Calculated properties

- HfSiCSn in P3m1, trigonal: PBE density of states within about 0.4 eV of the Fermi level 0.512 states/eV per atom
- beta-tin: PBE density of states within about 0.4 eV of the Fermi level 0.507 states/eV per atom
- TaNbCo4 in P-6m2, -1.6% biaxial strain in the (0001) plane: PBE density of states within about 0.4 eV of the Fermi level 1.495 states/eV per atom, mean in-plane stress, positive in tension -6.396 GPa
- B2 MnZn: PBE density of states within about 0.4 eV of the Fermi level 0.607 states/eV per atom, largest spin moment on one atom 3.318 μB [observed: Mn0.50Zn0.50 (alloy, β1, CsCl type, Pm-3m): ordered moment = 3.4 μB (for Mn, canted, total Mn moment, neutron diffraction)]
- AlVAs₂I₂ in Amm2, orthorhombic, under uniaxial strain of -1.5% in the [100] direction: PBE+D3(BJ) density of states within about 0.4 eV of the Fermi level 0.493 states/eV per atom, largest spin moment on one atom 2.316 μB, energy relative to the unstrained cell 0.978 meV/atom, uniaxial stress, positive in tension -0.801 GPa
- Ge6Si5C in P3m1, -2.4% biaxial strain in the (11-20) plane: GFN1-xTB (tight binding) density of states within about 0.4 eV of the Fermi level 0.155 states/eV per atom
- TaNb₄VN₆ in P6̄, hexagonal, under uniaxial strain of +2% in the [11̄00] direction: LDA density of states within about 0.4 eV of the Fermi level 0.230 states/eV per atom
- HfZrN₂ in Fdd2, orthorhombic: r2SCAN density of states within about 0.4 eV of the Fermi level 0.238 states/eV per atom